Crystal, Case, Functional, Remark, Energy of the segregated solute minus that of the solute on a substitutional site in bulk MoSi2 [eV]
Ti substituting for Si at the (112)[1-10] symmetric tilt grain boundary in C11b MoSi2, "substituting for Si 2.8 Å from the boundary plane, one solute atom per 0.82 nm²", r2SCAN, not checked against measurements, -0.52